Simulation summary

unsupported (100) thin film of I41/amd anatase TiO2 with a thickness of 8 metal-atom layers, 4 adsorbed HF per face in a 2×1 cell (72 Å²) by r²SCAN+rVV10 (remark: not checked against measurements; sensitive to the arrangement of H; the k-mesh can miss a band edge) -> electron affinity (from the bulk band edge, mean of both faces) 5.49 eV
isolated slab with 8 metal-atom layers built from bulk P21/c ZrO2 in the (-101) orientation, biaxially strained by -1.5%, no adsorbates by r²SCAN+rVV10 (remark: not checked against measurements; the k-mesh can miss a band edge) -> electron affinity (from the bulk band edge, mean of both faces) 2.73 eV
freestanding (110)-oriented tetragonal Hf0.5Zr0.5O2 (P42/nmc) thin film with a thickness of 6 cation layers, indices defined for lattice constants 3.6, 3.6, 5.2 Å, hafnium and zirconium occupying alternate planes, double-sided adsorption with 2 HCl per side in a 26 Å² cell by r²SCAN+rVV10 (remark: not checked against measurements; it may have no barrier to the lower form; sensitive to the arrangement of H; only metastable; the k-mesh can miss a band edge) -> electron affinity (from the bulk band edge, mean of both faces) 4.07 eV
freestanding (110)-oriented tetragonal HfO2 (P42/nmc) thin film with a thickness of 6 cation layers, ε∥ = +3% (biaxial), both faces clean, symmetry constraints on, (hkl) in the 3.6 × 3.6 × 5.2 Å setting by r²SCAN+rVV10 (remark: not checked against measurements; keeps its phase only while its symmetry is held; the k-mesh can miss a band edge) -> electron affinity (from the bulk band edge, mean of both faces) 2.93 eV